First-principles data

1. α-germanium monotelluride [R3m], (11-20)-oriented surface, 12.7 Å thin film: DFT (PBE) ionization potential (IP) 4.8 eV
2. In2Al3PAs4 [Imm2], (010) surface, 8.2 Å film: DFT (PBEsol) E_surf 0.7 J m-2
3. CoNi2Si6 [P-3m1], Cu substituting for Co, 1 in 4: DFT-LDA (remark: doubtful: it includes the strain energy of another functional's geometry) substitution energy E_sub 2.6 eV
4. FePt₄Co₂Ni [P-4m2]: SevenNet-l3i5 (machine-learned potential) (remark: doubtful: it relaxed to a cell whose proportions differ from the given one's by over 8%) ΔH_mix relative to FePt₄Ni₃ (P-4m2) and FePt₄Co₃ (P-4m2) 31.05 meV/atom
5. Fe2P-type Pt₂Ge, (10-10)-oriented surface, 5.9 Å thin film: DFT (PBE) work function φ 5.0 eV
6. MgZnSn₂O₆ [R3]: DFT-LDA G_VRH 72.46 GPa, VRH Young's modulus 190.5 GPa, Γ-point frequency of the computational cell's topmost phonon branch 648.8 1/cm, ΔH_mix relative to ZnSnO₃ (R32) and MgSnO₃ (R32) -2.451 meV/atom, VRH Poisson's ratio 0.314, polycrystalline longitudinal sound velocity 6.531 km s⁻¹
7. RuWO5 [Amm2]: r2SCAN meta-GGA (remark: doubtful: it includes the strain energy of another functional's geometry) E_form -1.7 eV per atom
8. CuMnO2 [C2/m], Mg substituting for Mn, 1 in 9: r2SCAN meta-GGA (remark: not the ground state; doubtful: it includes the strain energy of another functional's geometry) substitution energy E_sub -1.7 eV